a-In-Ga-O (cation ratio In:Ga = 1:5), O atom (bonded to 1 In and 2 Ga at 1.82 to 2.14 Å) (the higher in coupling of 2 such), defect-free, melt-quenched sample 4 | r2SCAN with semicore states (remark: such values missed their lab check; a learned potential made the glass) | electric quadrupole coupling constant C_Q of the O-17 nucleus: 6.23 MHz
wz-CdS (P6_3mc) with Cl substituting on 6.25% of the S sites, 1.2×10²¹ cm⁻³, periodically arranged neutral impurities, cell dimensions from r2SCAN+rVV10 for the undoped crystal, no spin-orbit interaction | HSE06 on r2SCAN geometries (remark: this method missed its lab check) | absorption-edge blueshift of the pristine host in the rigid-band approximation (RBA) at equivalent electron doping: 1.634 eV | optical effective mass m*_opt from rigidly filling the undoped host's conduction band with as many electrons: 0.481 m0 | unscreened plasmon energy of the undoped host at matched electron density in the rigid-band approximation (RBA): 1.89 eV
m-hafnium oxide, (V_O–In_Hf) defect complex, lowest-energy structure taken separately for each charge | HSE06 (remark: not checked against measurements) | (1-/1+) level relative to the valence band maximum: 3.53 eV | pressure coefficient of the energy separation from the VBM up to the (+1/-1) level: -2 meV/GPa | pressure coefficient of EC − ε(+1/-1): 2 meV/GPa
dissociation of adsorbed SiBrI into SiI* and Br* on Si-terminated Mo5Si3(110) | RPBE//rev-vdW-DF2 (remark: not checked against measurements) | reaction energy with each species adsorbed separately: -0.42 eV
polar Pca2_1 ZrO2(001) slab between the Ti faces of two TiN(111) electrodes shorted together, 8 cation planes thick, rock-salt TiN strained to fit the film, abrupt single-domain model, polarization counted from cubic fluorite, with 1/2 O removed and 1/2 F added for each outermost cation at its top interface, polarized toward the top interface | PBEsol with a finer k-mesh on r2SCAN+rVV10 geometries (remark: not checked against measurements; includes any change in the interface's reconstruction) | energy change from the stoichiometric interface (relative to O2 and F2 at 0 K, uncorrected): 0.58 eV per O replaced
orthorhombic Si2CN4 (silicon carbodiimide nitride) (Aea2, orthorhombic), Cr_i defect | r²SCAN | d_min(Cr–C), q = -4: 1.95 Å
amorphous In-Ga-Zn-O (In:Ga:Zn = 10:1:1), Ga atom (neighbours O at 1.80, 1.83 and 1.87 Å; H at 1.64 Å; nearest metal Zn at 3.12 Å; 1.64 Å from the defect) at an O vacancy holding one H (charge +1; as H on metal; the missing O was bonded to 3 In and 1 Ga; nearest metals Ga at 1.9 Å, In at 2.3 Å, In at 2.5 Å, In at 2.8 Å and In at 3.5 Å) | HSE06 on r2SCAN geometries (remark: such values missed their lab check; a learned potential made the glass) | ⁷¹Ga quadrupolar coupling constant C_Q: -9.0 MHz | η (EFG): 0.47
Zn2SnO4 (P4122), Be on Zn's site, on the 4a site with 6 O neighbours at a mean 2.13 Å | r2SCAN with HSE06 band edges + a polaron self-interaction correction (remark: the host's gap may be too narrow) | (0/1+) level relative to the valence band maximum: 0.65 eV | donor ionization energy (0/1+): 2.62 eV
amorphous In-Ga-Zn-O (In:Ga:Zn = 2:1:3), O atom (bonded to 2 In and 2 Zn; 3.09 Å from the defect) at an O vacancy (charge +2; the missing O was bonded to 1 In and 3 Zn; nearest metals Zn at 1.9 Å, Zn at 2.1 Å, In at 2.5 Å, Zn at 2.6 Å and Zn at 3.1 Å) | r²SCAN (remark: such values missed their lab check; a learned potential made the glass) | electric quadrupole coupling constant C_Q of the O-17 nucleus: -1.59 MHz | η (EFG): 0.77
a-In-Ga-O (cation ratio In:Ga = 3:1), In atom (bonded to 6 O; 2.10 Å from the defect) at an O vacancy (charge +2; the missing O was bonded to 3 In and 1 Ga; nearest metals In at 2.1 Å, Ga at 2.4 Å, In at 2.5 Å, In at 2.7 Å and Ga at 3.3 Å) | LAK on r2SCAN geometries (remark: such values missed their lab check, which had only other elements; a learned potential made the glass) | ¹¹⁵In NQCC (C_Q): 75 MHz
zinc-blende gallium arsenide (F-43m, cubic), (V_Ga–S_As) defect complex, charge 0, spin 1, about Cs symmetry, nucleus: As with 4 Ga at 2.45 to 2.48 Å, 4.11 Å from the atom with the most spin, mean of 2 alike | HSE06 (remark: the ground state is unsure; the isotropic part lacks core polarization; in a test radical the isotropic part was over 25% off the all-electron value) | smallest-magnitude principal value of the ⁷⁵As hyperfine tensor: 5.63 MHz | ⁷⁵As hyperfine principal component A2 (ordered by magnitude): 6.20 MHz | arsenic-75 hyperfine tensor eigenvalue with the largest absolute value: 30.2 MHz
single Ni adatom on monolayer MoTe2 | r2SCAN+rVV10 (remark: this method missed its lab check on barriers; the adatom is metastable, as it's lower once it enters or rearranges the surface; it may sink or react before it hops) | hopping barrier along the easiest diffusion direction: 1.091 eV
P at the fcc Cu Σ27 (115) symmetric tilt boundary about [1-10], solute coverage 1.0 atoms/nm² | GGA-PBEsol (remark: the same calculation in r2SCAN missed its lab check; may depend on the cell's size) | lowest segregation energy E_seg,min with respect to the most stable solute site in bulk Cu (negative if bound): -0.28 eV
N_O defect near the interface between amorphous Al2O3 and the amorphous InGaZnO4 beneath it, 0.6 Å from interface 2 in a-InGaZnO4, coordinated by 1 Al, 1 Ga and 1 In | r²SCAN (remark: one site in one model; one charge is only metastable; the glass itself may hold the carrier; includes a wider rearrangement of the stack; not converged with the cell's size; an unsure charge correction; its depth differs with its charge; the same calculation in HSE06 missed its lab check) | +4/+3 CTL referenced to the VBM of amorphous InGaZnO4: 1.67 eV
cubic GaSb (gallium antimonide) (F-43m, cubic), Sb PKA, coordination 4 Ga, 144-atom box, 0 K, recoil angle ≈3° to [-1-1-1] and 3° to a PKA-to-neighbor bond vector, impact parameter b = 0.1 Å for Ga 2.6 Å ahead | r2SCAN molecular dynamics | peak kinetic energy of any non-PKA atom (6.91 eV recoil): 4.3 eV | peak kinetic energy of any non-PKA atom (7.57 eV recoil): 4.8 eV | peak kinetic energy of any non-PKA atom (8.29 eV recoil): 5.3 eV
an α-In2Se3-type monolayer of In2SSe2 (Se-In-S-In-Se from the bottom), in a form with sixfold metals and the middle anion centred (AbCaB), on the polar form's lattice | r²SCAN (remark: not checked against measurements) | total energy minus that of the polar structure: 234.17 meV per 5-atom cell